Calculated properties

Pd2Si (palladium silicide) (Fm-3m); DFT-PBE; E_form -0.6 eV/atom; vs experiment: Pd2Si (P-62m): formation enthalpy -240 kJ/mol (298 K)
Sn3GeS8, sheet, +3% uniaxial strain along a shortest lattice vector; PBEsol+D3(BJ); ionization potential 6.6 eV
SrAl2PbO6 (P4/mmm), 8 GPa; DFT-PBEsol; electronic DOS in a window of about ±0.2 eV centered on the Fermi energy 0.488 states/eV per atom
WMoS4, atomically thin sheet; HSE06@PBE; theoretical bandgap 2.4 eV
Cu2ZnGeTe4 (I-4), -0.8% biaxial strain in the (001) plane; MACE-MPA-0 (machine-learned potential); energy difference ΔE with respect to the unstrained lattice 0.555 meV/atom; mean in-plane stress (negative in compression) -0.393 GPa
Pb2Zn2S3Se (P3m1); WC; theoretical min. direct gap 1.440 eV
TiNbGe2Si2 (C2), +0.75% shear strain between [010] and [100]; DFT-PBEsol; electronic DOS in a window of about ±0.2 eV centered on the Fermi energy 0.280 states/eV per atom; energy difference ΔE with respect to the unstrained lattice 0.303 meV/atom; shear component of the stress tensor 0.876 GPa
BaSrCoNiO5 (Pmmm), -4.5% isotropic strain within the (100) plane; DFT-PBE; net magnetization 0.4 Bohr magnetons per atom
CuScO2 (P4/mmm); LAK; electronic DOS in a window of about ±0.2 eV centered on the Fermi energy 0.302 states/eV per atom; average band velocity magnitude at EF 5.092 10⁵ m/s
inverse spinel magnesium gallate (Imma); PBE0@PBE; theoretical min. direct gap 5.163 eV
Ba10InAl10Sn (Pmm2); DFT-r2SCAN; electronic DOS in a window of about ±0.4 eV centered on the Fermi energy 0.498 states/eV per atom
LaCoIn2 (Cmcm); DFT-PBE; theoretical gap between occupied and unoccupied bands at the sampled k-points (may overestimate the band gap, reported as 0 below 0.1 eV) 0.00 eV
Ge4S3Se (R-3m); DFT-PBEsol; unit-cell parameter a 3.816 Å; c 37.33 Å; volumetric mass density 4.927 g/cm3; average nearest-neighbour interatomic distance 2.687 Å
BeY3PS4 (P-43m), (001) in-plane biaxial strain of -4.5%, no out-of-plane cell relaxation; DFT-PBE; energy difference ΔE with respect to the unstrained lattice 54.27 meV/atom; mean in-plane stress (negative in compression) -9.218 GPa
VWO5 (I4mm); DFT-PBE; mean atomic volume 17 Å^3/atom
beta-lead fluoride; DFT-PBE (remark: doubtful); directional harmonic mean hole mass ⟨1/mh*⟩⁻¹ 5.664 mₑ
Rb4Br3Cl (Pm-3m); DFT-PBE; volumetric mass density 3.060 g/cm3; average nearest-neighbour interatomic distance 3.472 Å; unit-cell parameter a 6.944 Å; Rb-site bond length averaged over the 6 nearest neighbours 3.472 Å
YAlO3 (R-3c); DFT-PBE; E_form -3.3 eV/atom; vs experiment: YAlO3 (perovskite, Pnma): formation enthalpy -1813.4 kJ/mol (298 K)
Mo3ReS5Se3 (P3m1), uniaxial [1-100] strain of +1%; PBE+D3(BJ); unit-cell parameter a 3.233 Å; c 24.40 Å; volumetric mass density 6.595 g/cm3; average nearest-neighbour interatomic distance 2.440 Å; minimum distance from Mo to its nearest neighbors 2.405 Å; maximum first-shell Mo–neighbour separation r_max 2.530 Å
Zr2S3Se, sheet, -0.8% biaxial strain in its plane; DFT-HSE06; theoretical bandgap 1.8 eV
WMo3Te8 (Imm2), +2.4% uniaxial strain along [010], other dimensions held; DFT (LDA) (remark: doubtful); directional harmonic mean hole mass ⟨1/mh*⟩⁻¹ 0.716 mₑ
GeSi5 (I-4m2), -1% biaxial strain in the (110) plane; PET-MAD-S 1.6 (machine-learned potential); mean atomic volume 20 Å^3/atom
wurtzite-derived magnesium germanium nitride, ε = +3% along [010], all other strain components zero; DFT-PBE; effective mass of electrons 0.23 mₑ
rhombohedral bismuth selenide, (0001) in-plane biaxial strain of +3%, no out-of-plane cell relaxation; PBE0; theoretical bandgap 1.1 eV; vs experiment: unstrained Bi2Se3 (tetradymite type, R-3m): band gap 0.28 eV